compound, case, method, "Q_Bader(La), mean [e]", "Q_Bader(Zr), mean [e]", "Q_Bader(Hf), mean [e]", "Q_Bader(O), mean [e]"
"O-deficient, La-doped monoclinic Hf0.25Zr0.75O2 (P21/c), 6.25% of cation sites holding La and 1.56% of O sites empty for charge neutrality", "stress-free, one quasi-random Zr23Hf7La2O63 cell", r²SCAN+rVV10, 2.14, 2.68, 2.72, -1.35